| formula | space group | system | method | calculated energy gap [eV] |
|---|---|---|---|---|
| monoclinic Hg3ZnS4(010) slab | Cm | 4.0 Å film | HSE | 2.38 |
| RbCrSe2 | P-3m1 | (11-20) surface, 3.8 Å film | mBEEF | 0.00 |
| Mg2AgInS4 | Fmm2 | - | GGA-PBEsol | 1.63 |
| tetragonal CaTaIr | P4/nmm | - | HSE | 0.00 |
| monoclinic CdSnGe2O6(001) slab | C2/c | 5.3 Å film | HSE | 3.40 |
| Ti3V2C5 | - | (010) film, about 8 Å thick | GGA-PBEsol | 0.00 |
| orthorhombic MgHg2Te3(100) slab | Cmc21 | 13.7 Å film | r²SCAN | 1.44 |
| orthorhombic Sc2Co2Zn(100) slab | Immm | 5.9 Å film | MGGAC | 0.00 |
| monoclinic Cd3ZnS3Te(010) slab | Cm | 10.3 Å film | HISS | 2.85 |
| Ba2HfOS3 | Immm | - | HSE | 2.62 |
| Co2PtNi2 | - | (10-11) film, about 9 Å thick (on the ordered crystal's own axes) | LDA | 0.00 |
| PdNi3B2 | Fmm2 | - | SCAN+rVV10 | 0.00 |